Computed values

With r2SCAN, we obtain for the (101̄0) surface plane of hexagonal Nb₂Ba₄O₉ in P6₃/m, #176 (2 Ba (out of Ba₂Nb₂) termination above 2 O, O, O, 2 Nb (out of Ba₂Nb₂) and 2 O) a shift of the outer Ba atoms toward the vacuum, relative to the slab midplane of -0.25 Å.
Calculations on the (0 0 1) surface plane of tetragonal Zr₃Se in P4₂/n, #86 (Zr (out of ZrSe) termination above Se (out of ZrSe) and Zr) with r2SCAN yield a shift of the outer Zr atoms toward the vacuum, relative to the slab midplane of -0.37 Å.
With r2SCAN, we obtain for the (0001) surface plane of rhombohedral Ir₃MnCa₂ in R3̄m, #166 (half a plane of Mn termination above Ca) a shift of the outer Mn atoms toward the vacuum, relative to the slab midplane of -0.12 Å.
Calculations on the (1 1 0) surface plane of CsCl-type ZnZr (ZnZr termination above ZnZr) with r2SCAN yield a shift of the outer Zr atoms toward the vacuum, relative to the slab midplane of -0.01 Å and a shift of the outer Zn atoms toward the vacuum, relative to the slab midplane of 0.00 Å.
Calculations on the (1 0 0) surface plane of monoclinic Al₄CoB₂O₁₀ in P2₁/c, #14 (half a plane of Co termination above O) with r2SCAN+U yield a shift of the outer Co atoms toward the vacuum, relative to the slab midplane of -0.14 Å.
With r2SCAN, we obtain for the (101) surface of YNi2B2 in C2/c (ending in NiB over Y) a shift of the outer B atoms toward the vacuum, relative to the slab midplane of -0.07 Å and a shift of the outer Ni atoms toward the vacuum, relative to the slab midplane of -0.10 Å.
Calculations on the (0001) surface of NaBeAs in P63/mmc (ending in half a plane of Na over BeAs) with r2SCAN yield a shift of the outer Na atoms toward the vacuum, relative to the slab midplane of -0.39 Å.
With r2SCAN, we obtain for the (112̄0) surface plane of rhombohedral Mo₆LaSe₈ in R3̄, #148 (half a plane of Se termination above half a plane of Se and Mo) a shift of the outer Se atoms toward the vacuum, relative to the slab midplane of 0.05 Å.